Simulation summary

ordered Sc0.5In0.25Ga0.25N (space group P21/m, no. 11), -2.4% biaxial strain in the (001) plane, other dimensions held by DFT-PBEsol (remark: doubtful) => energy relative to the unstrained cell 21.32 meV/atom
zinc-blende CdS (space group F-43m), +1.5% biaxial strain in the (111) plane by Stillinger-Weber (force field) => energy relative to the unstrained cell 4.706 meV/atom, mean in-plane stress, positive in tension 1.980 GPa
ClCuMgP (space group Pmm2, no. 25), +1.5% uniaxial strain along [100] by SevenNet-0 (machine-learned potential) => energy relative to the unstrained cell 0.300 meV/atom, uniaxial stress, positive in tension 0.280 GPa
LiScTe4 (space group P21/c, no. 14), +0.75% shear strain between [010] and [001] by DFT-PBEsol => energy relative to the unstrained cell 0.051 meV/atom, shear stress 0.090 GPa
Ge2O6Ti (space group C2, no. 5), -1.5% uniaxial strain along [001] by DFT-PBEsol => energy relative to the unstrained cell 0.727 meV/atom, uniaxial stress, positive in tension -0.787 GPa
ordered Hf0.5Zr0.5O2 (space group P21, no. 4), -3.6% biaxial strain in the (001) plane by DFT-PBEsol => energy relative to the unstrained cell 40.64 meV/atom, mean in-plane stress, positive in tension -15.48 GPa
ordered Sn0.25Si0.75C (space group P-43m, no. 215), +1% uniaxial strain along [111] by DFT-PBE => energy relative to the unstrained cell 1.497 meV/atom, uniaxial stress, positive in tension 4.109 GPa
beta-carborundum, +2.25% biaxial strain in the (110) plane by PET-OMAD-S (machine-learned potential) => energy relative to the unstrained cell 16.66 meV/atom, mean in-plane stress, positive in tension 11.11 GPa